First-principles data

| formula | symmetry | system | functional | remark | surface energy per unit area [J/m2] |
|---|---|---|---|---|---|
| PtBi (platinum monobismuthide) | Pmma | (102)-oriented surface | optB86b-vdW | perhaps lowered by a distortion | 0.7 |
| TaMoTe2S2 (0001) surface | P-3m1 | - | r2SCAN+rVV10 | - | 0.2 |
| Hf2S | P63/mmc | (20-23) surface | r2SCAN+rVV10 | - | 1.9 |
| Os3B4 (20-23) surface | P63/mmc | - | r2SCAN meta-GGA | - | 3.1 |
| Na4Al3HSi3O14 | Cc | (010) surface | r2SCAN meta-GGA | perhaps lowered by a distortion | 1.5 |
| VCo2B4 (141) surface | Immm | without spin polarization | r2SCAN meta-GGA | - | 2.9 |
| fluorite-type nickel disilicide (111) surface | - | without spin polarization | r2SCAN meta-GGA | - | 1.1 |
| MgBeSi2As4 (102) surface | I-4 | - | r2SCAN meta-GGA | - | 0.8 |
| PtIn (010) surface | C2/m | - | r2SCAN meta-GGA | - | 1.1 |
| TaFeCo (110) surface | Imma | - | r2SCAN meta-GGA | - | 2.9 |
| RbAg2NbS4 (100) surface | I222 | - | r2SCAN+rVV10 | - | 0.3 |
| Na2Mo7N12 (001) surface | Cm | - | r2SCAN meta-GGA | - | 0.8 |
| HfZr2S (201) surface | P42/n | - | r2SCAN meta-GGA | - | 1.6 |
| (NH4)3MgZn4Ga2F15 | C2 | (001) surface | r2SCAN meta-GGA | - | 0.5 |
| Nb4O5 | P42/nmc | (101) surface | r2SCAN meta-GGA | - | 1.8 |
| Sr3LuHfO5N | Cc | (110) surface | r2SCAN meta-GGA | may be polar | 1.2 |
| Mn2Rh3Bi | P4/nmm | (102) surface | r2SCAN meta-GGA | - | 1.4 |
| NiAs-type MgSe | P63/mmc | (11-24) surface | r2SCAN meta-GGA | - | 0.6 |
| Ho3Er3Ta4B20 | P6/mmm | (0001) surface | r2SCAN+rVV10 | - | 3.2 |
| ordered Ba0.5Sr0.5TiO3 (210) surface | Fm-3m | - | r2SCAN meta-GGA | - | 1.4 |
| CaPt3O6 (001) surface | Cmmm | - | r2SCAN meta-GGA | may be polar | 1.6 |
| La2AgSbO6 (011) surface | P21/c | - | r2SCAN meta-GGA | - | 0.9 |
| GdTi4C2O4 | Cmc21 | (001) surface | r2SCAN meta-GGA | - | 1.3 |
| scheelite-type dysprosium vanadate (112) surface | - | - | r2SCAN meta-GGA | - | 1.1 |